{"formula": "InGaZnO4 (amorphous, low density, 5.24 g/cm³)", "case": "Ga atom (neighbours O at 1.82, 1.88 and 1.89 Å; H at 1.63 Å; nearest metal Zn at 3.16 Å; 1.63 Å from the defect) at an O vacancy holding one H (charge +1; as H on metal; the missing O was bonded to 2 Ga and 1 Zn; nearest metals Ga at 1.7 Å, Zn at 1.8 Å, Ga at 2.8 Å, Zn at 3.4 Å and Ga at 3.7 Å)", "xc": "HSE06 on r2SCAN geometries", "remark": "such values missed their lab check; a learned potential made the glass; the structure isn't a minimum in HSE06; includes a lasting rearrangement of the glass", "quadrupole coupling C_Q of ⁷¹Ga [MHz]": 10.0, "field-gradient asymmetry η": 0.81}
{"formula": "amorphous In-Ga-Zn oxide (In:Ga:Zn = 2:1:1)", "case": "In atom (bonded to 6 O; 3.58 Å from the defect) at an O vacancy (charge +2; the missing O was bonded to 1 In and 2 Ga; nearest metals In at 2.1 Å, Ga at 2.6 Å, Ga at 2.7 Å, Zn at 3.2 Å and In at 3.3 Å)", "xc": "r²SCAN", "remark": "such values missed their lab check, which had only other elements; a learned potential made the glass", "quadrupole coupling C_Q of ¹¹⁵In [MHz]": 122, "field-gradient asymmetry η": 0.52}